Compound	System	Method	Remark	Thermodynamic transition level ε(+2/0) relative to the 4H-SiC valence band maximum [eV]
interstitial C defect in the near-interface region of a SiO2/4H-SiC(11-20) stack	0.9 Å into the amorphous SiO2 from interface 1, bonded to 1 C + 1 O at charge +2, bonded to 1 O at charge -2	TASK	one site in one model; includes a wider rearrangement of the stack; the defect moves or rebonds away from this site; the same calculation in HSE06 missed its lab check	0.19